Calculated properties

1. orthorhombic BeCd2O3 (Imm2), (001) in-plane biaxial strain of -2.4%: r2SCAN meta-GGA volume 12.1 Å³/atom
2. orthorhombic CdHg3Te4 (Pmm2): DFT (PBEsol) volume 34.4 Å³/atom
3. tetragonal CuHg2GaTe4 (I-42m): DFT (PBEsol) volume 30.4 Å³/atom
4. orthorhombic GaAl3N4 (Amm2): DFT (PBEsol) volume 10.7 Å³/atom